1. amorphous SiO₂ with 4.1 Si-CH₃ groups/nm², N atom (in a molecule with no bond to the surface; bonded to 2 C and Zr; one of 4 alike) of intact adsorbed Zr(NMe2)4, surface concentration Γ = 0.69 nm⁻²: r²SCAN on r²SCAN+rVV10 geometries (remark: one small patch, and a learned potential made the glass) Bader charge of N (ground state) -1.31 e, Bader charge of N (with the core hole, counting its charge) -1.21 e, adsorbate's gain of Bader electrons with the core hole (which overstates the charge transfer) 0.04, range of the initial-state N 1s shifts over the like atoms (highest less lowest) 0.20 eV
2. tin substituted for silicon at the (110) twin boundary in MnP-structured NiSi, with 1.47 solute atoms per square nanometre: LAK + Landauer transport (remark: the same calculation in r2SCAN missed its lab check on pure metals' clean boundaries; may not be converged) specific resistance added to the clean boundary's 0.12 fΩ m², specific resistance 1.31 fΩ m², mean electron reflection probability 44.0 %, Landauer conductance per area 0.3357 ×10¹⁵ S/m²
3. bare RuAl(110), surface Ru atom (bonded to 6 Al and 4 Ru, and to N of the adsorbate; 0.1 Å above the adsorbate-free surface's top heavy atom) beside intact adsorbed NH3, coverage 1.00 per nm²: r²SCAN ΔSCF on r²SCAN+rVV10 geometries (remark: its lab check passed, but had no case like this) core-level Ru 3d5/2 binding-energy shift (relative to the substrate's own line) 0.22 eV, initial-state part of the Ru 3d5/2 shift (relative to the substrate's own line) 0.35 eV, final-state (screening) part of the Ru 3d5/2 shift (relative to the substrate's own line) -0.13 eV
4. Si3Ge (P-4m2) with In on 4.17% of the Si sites (1.5×10²¹ cm⁻³), ordered alloy, periodic array of neutral dopants, site beside 2 Si and 2 Ge, at the undoped r2SCAN lattice, site symmetry mm2, no spin-orbit coupling: TASK on r²SCAN geometries (remark: not checked against measurements; another form is close in energy, and other methods may prefer it; the mass is rough, as the band is strongly mixed) band velocity relative to the undoped band's (corrected for the array's band folding, at the Fermi surface) 0.98
5. shorted metal-ferroelectric-metal structure of Pca2_1 Hf₀.₅Zr₀.₅O₂(001) with Mo(110) as top and bottom electrodes, 8 cation planes thick, ordered alloy, bcc Mo strained to fit the film, abrupt single-domain model, polarization counted from cubic fluorite, with 1/2 O removed and 1/2 N added for each outermost cation at its top interface, polarized toward the top interface, at the interface that the polarization points away from: r²SCAN+rVV10 (remark: not checked against measurements) areal density of contacts from the film's Zr to the electrode's Mo 13.9 per nm², shortest length of contacts from the film's Zr to the electrode's Mo 2.94 Å, mean length of contacts from the film's Zr to the electrode's Mo 3.41 Å
6. SiGe (F-43m) with a substitutional thallium concentration of 1.5×10²¹ cm⁻³ (6.25% of the germanium sublattice), periodically doped ordered alloy, neutral impurities, r2SCAN cell parameters from before doping, excluding SOC: LAK on r²SCAN geometries (remark: not checked against measurements) energy of the conduction valley at L relative to the band edge (undoped host) 0.450 eV, change on doping in the energy of the conduction valley at L relative to the band edge 0.034 eV
7. initially bare Mo(100), after adsorbing 1.3 S per nm², reaction 1/2 S2(g) → S(surface), 0.79 nm² cell: r²SCAN+rVV10 (remark: this method missed its lab check; a rebuilt layer, which a real surface needn't reach; r2SCAN+rVV10's magnetism here may be an artefact) mean reaction energy (from zero up to this coverage) -4.41 eV
8. electron-induced dipolar dissociation of gaseous Y(SiH₃)₃ into Y(SiH₃)₂⁺ and SiH₃⁻: ωB97M-V//ωB97X-D3(BJ) (remark: not checked against measurements; a ground state's spin is unsure) thermochemical threshold energy at 0 K 7.25 eV
9. dissociative ionization of gas-phase C₂F₅ by electron impact to give CF₃CF⁺ + F + 2e⁻, parent molecule: pentafluoroethyl radical: PBE0-D3(BJ)//ωB97X-D3(BJ) (remark: not checked against measurements) thermochemical threshold energy at 0 K 15.16 eV
10. the reaction Rh(C2H4)* → Rh* + C2H4* on Al/Rh-terminated RhAl(110): r²SCAN+rVV10//rev-vdW-DF2 (remark: this method puts whole depositions too far uphill) reaction energy (each species adsorbed separately) 0.30 eV
11. a-Ta₂O₅ with a surface OH coverage of 4.7 per nm², reaction O-H* + MoO2Cl2 → O-MoOCl2(OH)* at a full inhibitor layer of ethanol (bound by EtOH + OH* → C2H5O* + H2O; 4.7 per nm²), less one molecule per cell,, A = 1.27 nm² per cell: ωB97M-V//r²SCAN+rVV10 (remark: not checked against measurements; one patch of a glass that a learned potential made; the slab has a lower form) transition-state energy (relative to the separated reactants) -0.37 eV, activation barrier (from the adsorbed state) 0.79 eV, shift of the transition-state energy by the inhibitor (inhibited less uninhibited surface, each at its best site) 0.98 eV, reaction energy (from the separated reactants to the adsorbed products) -0.59 eV
12. the gas-phase reaction HfEt(NMe2)3 → HfH(NMe2)3 + C2H4: PBE0-D3(BJ) (remark: not checked against measurements) reaction enthalpy at 298 K 128.7 kJ/mol, reaction entropy at 298 K and 1 bar 142 J/(mol K)
13. adsorbate-free monoclinic WO₃(001) surface, ordered monolayer of the phosphonic acid C12H27O3P (R-PO(OH)2 → RPO3H* + H*, R = dodecyl, H* on a surface anion), molecular coverage 3.69 nm⁻², 2 per periodic cell: rev-vdW-DF2 (remark: protons moved, so the layer isn't quite the equation's product) number of gauche bonds in the tails 0 per cell, mean number of bonds to the surface 1 per molecule, mean bond length from the molecule's O to the surface's W 2.17 Å
14. gaseous Mo(CO)4(OH2)⁺, doublet, cation of: aquatetracarbonylmolybdenum: ωB97X-D3(BJ) Hirshfeld charge on the Mo atom 0.48 e, least positive Hirshfeld charge on one carbonyl ligand 0.04 e, most positive Hirshfeld charge on one carbonyl ligand 0.07 e, Hirshfeld charge on the aqua ligand 0.30 e, Hirshfeld spin population on the Mo atom 0.70, lowest Hirshfeld spin population on one carbonyl ligand 0.00
15. amorphous InGaZnO4 of low density (5.24 g/cm³), In atom (bonded to 4 O; 3.94 Å from the defect) at an O vacancy (charge 0; the missing O was bonded to 1 In, 1 Ga and 1 Zn; nearest metals Zn at 1.7 Å, In at 1.7 Å, Ga at 2.8 Å, In at 3.1 Å and Ga at 3.3 Å): r2SCAN (remark: such values missed their lab check, which had only other elements; a learned potential made the glass; the sign means little, as η is near 1) quadrupole coupling C_Q of ¹¹⁵In 285 MHz, field-gradient asymmetry η 0.90
16. polar orthorhombic (space group No. 29) HfO₂ co-substituted with Y (6.25% of cation sites) and Ce (3.12% of cation sites) plus compensating O-site vacancies (1.56% of O sites), cell and ions relaxed to zero stress, single Hf₂₉Y₂CeO₆₃ SQS cell: r²SCAN+rVV10 volume per cation site 33.68 Å³, mean polar displacement of the anions from their fluorite sites 0.265 Å
17. L12 Ni₃Ge in #221, structure optimized with r2SCAN: HSE06 + Boltzmann transport with a constant relaxation time (remark: the same calculation in r2SCAN missed its lab check on Hall coefficients for a constant mean free path; the mean Hall coefficient's sign depends on the scattering that is assumed) ordinary weak-field Hall coefficient at 295 K (negative if electron-like) -18.1 ×10⁻¹⁰ m³/C
18. ZnBr + F⁻ channel of DEA to gaseous ZnFBr: PBE0-D3(BJ)//ωB97X-D3(BJ) (remark: not checked against measurements) thermochemical threshold energy at 0 K 1.73 eV
19. gas-phase reaction Ta(SiCl3)Cl4 → TaCl4 + SiCl3: PBE0-D3(BJ) Ta-Si distance to the leaving ligand in the reactant 2.644 Å, total Wiberg-Mayer bond order to the leaving ligand 0.74, relaxed force constant of the bond that breaks 125 N/m, Bader charge on the leaving ligand in the reactant -0.23 e, electronic dissociation energy to unrelaxed fragments 233 kJ/mol
20. Σ33 (225)[11̄0] CSL symmetric tilt grain boundary in Ir (fcc): r2SCAN radius of the largest interstitial hole, to the nearest nucleus 2.16 Å
21. Ta at the Mo(110)/β-Si₃N₄(0001) coincidence interface, area per solute 1.05 nm², supercell with 15:2 surface cells, rotation angle 19.5°, in-plane strains in Si₃N₄ of 3.6% and 1.5%: RPBE (remark: not checked against measurements; an idealized interface, with no sites tried inside the Si3N4) segregation energy from a substitutional site in bulk Mo (negative if bound) (most stable site) -0.34 eV
22. Au6 cluster on Ag(111), unreacted with the surface: r²SCAN+rVV10 (remark: this method missed its lab check; a larger cell may hold a lower, longer shape) energy of the heaped or upright form less the flat-lying form 0.40 eV
23. substitutional Fe on the Li site at the 180° (112̄0) domain wall of LiNbO₃ (R3c), Y-type wall, q = +2, defect at (0.25, 0.25, 0.25) in the rhombohedral cell of the paraelectric parent, 82 Å² of wall per defect: PBEsol on r²SCAN+rVV10 geometries (remark: not checked against measurements; uncorrected for its images' field, which can attract the wall) barrier for the wall to step through the defect (easier direction) 0.585 eV, barrier for the wall to step through the defect (harder direction) 0.646 eV, highest overall climb for the wall to pass the defect (easier direction) 0.646 eV, highest overall climb for the wall to pass the defect (harder direction) 0.676 eV
24. gas-phase reaction e + SbO₂Cl → SbOCl + O⁺ + 2e: B2GP-PLYP-D3(BJ)//ωB97X-D3(BJ) (remark: not checked against measurements) thermochemical threshold energy at 0 K 15.79 eV